Task: estimate the band alignment in G0W0 (on r2SCAN's bands) result for a TlIn₄O₅(OH)Cl₄(010) slab (space group No. 36).
Answer: quasiparticle ionisation energy (IE) from G_0W_0 8.48 eV and electron affinity χ of the lowest-energy surface from G_0W_0 6.21 eV

Task: estimate the r2SCAN+rVV10 result for Mg₈Hg₂AlMoTe₁₂ (space group No. 1).
Answer: theoretical energy gap 0.56 eV

Q: What does HSE06+D3 give for ordered Mg₀.₅Cd₀.₅Te (space group No. 160)?
A: The E_f is -0.72 eV atom⁻¹.

Task: estimate the r2SCAN result for Ca₄NiAu₇ (space group No. 6).
Answer: net magnetization 0.00 μB per atom

Task: estimate the HSE06 result for Ca₂HfO₄ (space group No. 61).
Answer: net magnetization 0.00 μB per atom

Task: estimate the r2SCAN result for Hf₃CoIrCuInSb₂ (space group No. 156).
Answer: E_f -0.64 eV atom⁻¹

Q: What does r2SCAN give for a CaZrSb₂(10-10) slab (space group No. 164)?
A: The surface energy is 0.74 J/m².

Task: estimate the r2SCAN result for Ni₆Cu₃Ga₂Si (space group No. 139).
Answer: bulk modulus B0 198 GPa

Q: What does r2SCAN+U give for Mg₆NiFeO₈ (space group No. 139)?
A: The modulus of rigidity (G) is 121 GPa and the modulus of elasticity is 295 GPa.

Q: What does r2SCAN give for MnAl7Nb8O31F (space group Pm) (remark: the magnetic order is undecided)?
A: The largest site-resolved magnetic moment is 4.01 μ_B, the magnetisation μ0M is 0.10 T and the energetic preference for ferromagnetism over the lowest-lying alternative ordering is 0.0 meV per magnetic atom.

Task: estimate the r2SCAN result for a Ca₆Sn₂O(100) slab (space group No. 225) (remark: may be polar).
Answer: surface energy 0.90 J/m²

Q: What does G0W0@HSE06 give for ZnCr(BO₃)₂ (space group No. 148) (start: HSE06)?
A: The Eg (G0W0/HSE06) is 2.32 eV, the smallest same-spin direct gap from G0W0 on top of HSE06 is 2.76 eV, the CBM spin splitting ΔE_CBM (G₀W₀/HSE06) is 1.54 eV and the splitting between majority- and minority-spin valence band edges in HSE06-based G0W0 is 0.45 eV.

Task: estimate the r2SCAN result for Sc₂Mn₃Ge (space group No. 40).
Answer: bulk modulus B0 72 GPa

Q: What does r2SCAN give for ScIn₇Ge₇O₂₄(CO₄) (space group No. 1)?
A: The net magnetization is 0.00 μB per atom.

Q: What does r2SCAN+rVV10 give for HgIn₂TiS₆ (space group No. 141)?
A: The theoretical energy gap is 0.54 eV.

Q: What does r2SCAN give for Na₄Li₁₁Sr₈CuSi₈O₃₂ (space group No. 82)?
A: The E_f is -2.78 eV atom⁻¹.

Q: What does r2SCAN give for a KAgF₂(10-10) slab (space group No. 194)?
A: The surface energy is 0.24 J/m².

Task: estimate the r2SCAN result for MgAl2SiO6 (space group Cmcm).
Answer: modulus of rigidity (G) 123 GPa and modulus of elasticity 304 GPa

Q: What does r2SCAN give for Sr₄CuAsS₃ (space group No. 194)?
A: The E_f is -1.95 eV atom⁻¹.

Task: estimate the r2SCAN+rVV10 result for a Hg₅Cd₁₂GeSe₆S₁₂(131) slab (space group No. 8).
Answer: surface energy 0.41 J/m²

Experiment gives Cu2O (Pn-3m) a formation enthalpy of -169 kJ/mol (298 K).
Task: estimate the r2SCAN result for dicopper oxide (space group No. 139).
Answer: E_f -0.34 eV atom⁻¹

Task: estimate the r2SCAN+rVV10 result for Mg12SbTe10I (space group Pmm2).
Answer: crystallographic density Dx 3.78 g/cm^3, ΔE vs. competing phases 18 meV atom⁻¹ and atomization energy per atom 3.10 eV atom⁻¹

Q: What does HSE06 give for FeOCl-type titanium(III) oxide chloride?
A: The largest site-resolved magnetic moment is 0.68 μ_B and the magnetisation μ0M is 0.00 T.

Task: estimate the r2SCAN result for LaCu₃Al₂Ta₂O₁₂ (space group No. 201) (remark: the magnetic order is undecided).
Answer: net magnetization 0.10 μB per atom

Task: estimate the r2SCAN result for the H interstitial (Hᵢ) in Ba₃Pd₇B₂ (space group No. 166).
Answer: difference in total cell magnetic moment (with minus without one interstitial H atom) 0.00 μ_B

Task: estimate the r2SCAN result for Nb₂₀Co₃Pt₆Al (space group No. 10).
Answer: crystallographic density Dx 10.81 g/cm^3, ΔE vs. competing phases 29 meV atom⁻¹, atomization energy per atom 6.42 eV atom⁻¹ and total density of states (TDOS) at EF 0.84 per eV per atom

Task: estimate the r2SCAN+U result for NiTi(PO₄)₂ (space group No. 146).
Answer: net magnetization 0.00 μB per atom

Q: What does r2SCAN give for a calcium silicon nitride(110) slab (space group No. 122)?
A: The surface energy is 1.62 J/m².

Task: estimate the r2SCAN result for the (101) surface of SrPtAl4 (space group Pmma).
Answer: workfunction 3.52 eV

Task: estimate the r2SCAN result for Ce6UO15 (space group P3m1).
Answer: net magnetization 0.00 μB per atom

Q: What does r2SCAN+rVV10 give for Hf₃Te (space group No. 129)?
A: The net magnetization is 0.00 μB per atom.

In the lab, SiC (cubic, F-43m) shows a smallest direct gap of 6.0 eV (300 K).
Q: What does HSE06 give for carborundum (space group No. 62)?
A: The theoretical smallest valence-to-conduction band separation at the same k-point is 3.23 eV.